DFT results

HSE06 on r2SCAN+rVV10 geometries run on AbbA–BccB–CbbC–BaaB-stacked 4L GaS, bottom-up stacking notation, uppercase anions (remark: not checked against measurements) finished: layer-projected weight of the conduction band minimum (CBM) on layer 1 from the bottom = 10 %, layer-projected weight of the conduction band minimum (CBM) on layer 2 from the bottom = 42 %, layer-projected weight of the conduction band minimum (CBM) on layer 3 from the bottom = 40 %, layer-projected weight of the conduction band minimum (CBM) on layer 4 from the bottom = 8 %